r2SCAN meta-GGA predicts that an In atom (neighbours O at 2.13, 2.18, 2.18, 2.23, 2.25 and 2.31 Å; nearest metal Zn at 3.17 Å; 3.55 Å from the defect) at interstitial H (charge 0; as H on metal; nearest metals Zn at 1.8 Å, In at 2.4 Å, Zn at 2.6 Å, In at 2.7 Å and Zn at 2.8 Å) in low-density a-InGaZnO$_4$ (ρ = 5.24 g/cm³) (remark: a learned potential made the glass; the structure isn't a minimum in HSE06; this form is never the stable one in HSE06) has a s-like net spin within the atom's PAW radius of -0.001 electrons, a p spin population ρ$_p$ inside the atom's PAW sphere of -0.001 electrons and a l = 2 spin population in the atom's PAW augmentation sphere of 0.000 electrons.
HSE06 on r2SCAN geometries gives an O atom (neighbours Zn at 2.10 Å (which has 5 O), In at 2.14 Å (5 O), In at 2.17 Å (5 O), In at 2.19 Å (5 O); 3.12 Å from the defect) at an O vacancy (charge +1; the missing O was bonded to 2 In and 2 Zn; nearest metals In at 2.0 Å, Zn at 2.4 Å, In at 2.5 Å, Zn at 2.7 Å and Zn at 2.8 Å) in amorphous indium zinc oxide with an atomic In:Zn ratio of 1:3 (remark: a learned potential made the glass; it may ionize in a larger cell; this form is never the stable one in HSE06) a s-like net spin within the atom's PAW radius of 0.005 electrons and a p spin population ρ$_p$ inside the atom's PAW sphere of 0.045 electrons.
LAK on r2SCAN geometries predicts that a Ga atom (neighbours O at 1.85, 1.90, 1.99, 2.04 and 2.29 Å; H at 1.84 Å; nearest metal Ga at 2.77 Å; 1.84 Å from the defect) with the most spin in its sphere at an O vacancy holding two H (charge +1; as H2; the missing O was bonded to 3 Ga; nearest metals Ga at 2.2 Å, Ga at 2.2 Å, Ga at 2.5 Å, In at 3.5 Å and Ga at 3.7 Å) in amorphous In-Ga oxide (In:Ga = 1:5) (remark: a learned potential made the glass; it may ionize in a larger cell; this form is never the stable one in HSE06) has a s-like net spin within the atom's PAW radius of 0.065 electrons, a p spin population ρ$_p$ inside the atom's PAW sphere of 0.058 electrons and a l = 2 spin population in the atom's PAW augmentation sphere of 0.016 electrons.
HSE06 on r2SCAN geometries predicts that a Ga atom (neighbours O at 1.84, 1.85 and 1.93 Å; nearest metal Zn at 2.99 Å; 1.85 Å from the defect) with the most spin in its sphere at an O vacancy (charge +1; the missing O was bonded to 2 Ga and 2 Zn; nearest metals Ga at 1.8 Å, Zn at 1.9 Å, Ga at 2.4 Å, Zn at 2.4 Å and Ga at 3.5 Å) in amorphous oxide with a metal composition of In:Ga:Zn = 1:3:6 (remark: a learned potential made the glass; this form is never the stable one in HSE06) has a s-like net spin within the atom's PAW radius of 0.133 electrons, a p spin population ρ$_p$ inside the atom's PAW sphere of 0.116 electrons and a l = 2 spin population in the atom's PAW augmentation sphere of 0.007 electrons.
r2SCAN meta-GGA gives an O atom (neighbours Ga at 1.84 Å (which has 3 O), In at 2.13 Å (5 O), In at 2.41 Å (6 O); 3.22 Å from the defect) at an O vacancy (charge +1; the missing O was bonded to 2 In, 1 Ga and 1 Zn; nearest metals Ga at 1.9 Å, In at 2.4 Å, In at 2.5 Å, Zn at 2.5 Å and In at 3.6 Å) in amorphous oxide with a metal composition of In:Ga:Zn = 3:1:1 (remark: a learned potential made the glass; it may ionize in a larger cell; this form is never the stable one in HSE06) a s-like net spin within the atom's PAW radius of 0.006 electrons and a p spin population ρ$_p$ inside the atom's PAW sphere of 0.023 electrons.
LAK on r2SCAN geometries predicts that an O atom (neighbours Zn at 1.97 Å (which has 4 O), Zn at 2.00 Å (5 O), Ga at 2.03 Å (5 O), In at 2.35 Å (4 O); 3.25 Å from the defect) at an O vacancy holding one H (charge 0; as H on metal; the missing O was bonded to 1 In, 1 Ga and 1 Zn; nearest metals Ga at 1.7 Å, In at 1.8 Å, Zn at 2.1 Å, Ga at 3.5 Å and Zn at 3.6 Å) in amorphous oxide with a metal composition of In:Ga:Zn = 1:4:1 (remark: a learned potential made the glass; it may ionize in a larger cell; this form is never the stable one in HSE06) has a s-like net spin within the atom's PAW radius of 0.007 electrons and a p spin population ρ$_p$ inside the atom's PAW sphere of 0.049 electrons.
HSE06 on r2SCAN geometries predicts that an O atom (neighbours Ga at 1.87 Å (which has 4 O), Zn at 2.01 Å (4 O), Zn at 2.03 Å (5 O), Zn at 2.36 Å (4 O); 2.66 Å from the defect) at interstitial H (charge 0; as H on metal; nearest metals Zn at 1.6 Å, Zn at 1.7 Å, Ga at 2.6 Å, Zn at 2.7 Å and Zn at 2.9 Å) in amorphous gallium zinc oxide with an atomic Ga:Zn ratio of 1:2 (remark: a learned potential made the glass; the structure isn't a minimum in HSE06; this form is never the stable one in HSE06) has a s-like net spin within the atom's PAW radius of 0.003 electrons and a p spin population ρ$_p$ inside the atom's PAW sphere of 0.081 electrons.
r2SCAN meta-GGA gives an O atom (neighbours Ga at 1.87 Å (which has 4 O), Zn at 1.96 Å (4 O), In at 2.20 Å (5 O); H at 2.24 Å; 2.24 Å from the defect) at an O vacancy holding two H (charge +1; as two H on metals; the missing O was bonded to 1 In, 1 Ga and 1 Zn; nearest metals Zn at 1.7 Å, Ga at 2.0 Å, In at 2.3 Å, Ga at 2.8 Å and Zn at 3.6 Å) in amorphous oxide with a metal composition of In:Ga:Zn = 2:1:1 (remark: a learned potential made the glass; the structure isn't a minimum in HSE06; this form is never the stable one in HSE06) a s-like net spin within the atom's PAW radius of 0.003 electrons and a p spin population ρ$_p$ inside the atom's PAW sphere of 0.091 electrons.
r2SCAN meta-GGA predicts that an In atom (neighbours O at 2.01, 2.08 and 2.10 Å; nearest metal In at 3.16 Å; 1.67 Å from the defect) with the most spin in its sphere at an O vacancy (charge +1; the missing O was bonded to 3 In; nearest metals In at 1.7 Å, In at 2.2 Å, In at 2.3 Å, Ga at 3.1 Å and Zn at 3.4 Å) in amorphous oxide with a metal composition of In:Ga:Zn = 2:3:1 (remark: a learned potential made the glass; this form is never the stable one in HSE06) has a s-like net spin within the atom's PAW radius of 0.091 electrons, a p spin population ρ$_p$ inside the atom's PAW sphere of 0.072 electrons and a l = 2 spin population in the atom's PAW augmentation sphere of 0.008 electrons.
r2SCAN meta-GGA gives an In atom (neighbours O at 2.13, 2.14, 2.14, 2.15 and 2.38 Å; nearest metal In at 3.06 Å; 2.05 Å from the defect) at an O vacancy (charge +1; the missing O was bonded to 2 In and 2 Zn; nearest metals In at 1.7 Å, In at 2.1 Å, Zn at 2.4 Å, Zn at 2.7 Å and Zn at 2.9 Å) in amorphous oxide with a metal composition of In:Ga:Zn = 5:1:6 (remark: a learned potential made the glass; it may ionize in a larger cell; this form is never the stable one in HSE06) a s-like net spin within the atom's PAW radius of 0.024 electrons, a p spin population ρ$_p$ inside the atom's PAW sphere of 0.020 electrons and a l = 2 spin population in the atom's PAW augmentation sphere of 0.010 electrons.
r2SCAN meta-GGA predicts that an O atom (neighbours Ga at 1.83 Å (which has 5 O), Ga at 1.83 Å (3 O), Zn at 1.90 Å (4 O); 2.94 Å from the defect) at an O vacancy (charge +1; the missing O was bonded to 3 Ga; nearest metals Ga at 1.7 Å, Ga at 1.8 Å, Ga at 1.9 Å, Zn at 3.5 Å and Zn at 3.5 Å) in amorphous In-Ga-Zn oxide (In:Ga:Zn = 1:3:2) (remark: a learned potential made the glass; this form is never the stable one in HSE06) has a s-like net spin within the atom's PAW radius of 0.006 electrons and a p spin population ρ$_p$ inside the atom's PAW sphere of 0.050 electrons.
HSE06 on r2SCAN geometries predicts that an O atom (neighbours Zn at 1.99 Å (which has 4 O), Zn at 1.99 Å (4 O), Zn at 1.99 Å (4 O), In at 2.28 Å (6 O); H at 2.17 Å; 2.17 Å from the defect) at interstitial H (charge 0; as H on metal; nearest metals Zn at 1.7 Å, In at 2.0 Å, Zn at 2.3 Å, In at 2.8 Å and In at 2.9 Å) in amorphous indium zinc oxide with an atomic In:Zn ratio of 1:2 (remark: a learned potential made the glass; the structure isn't a minimum in HSE06; this form is never the stable one in HSE06) has a s-like net spin within the atom's PAW radius of 0.006 electrons and a p spin population ρ$_p$ inside the atom's PAW sphere of 0.167 electrons.